A (110)-oriented surface of cubic silver antimony telluride (AgSbTe2) (Fd-3m, no. 227) (12.0 Å film) was studied in HSE06 (remark: doubtful: it includes the strain energy of another functional's geometry), where its surface energy equals 0.12 J/m².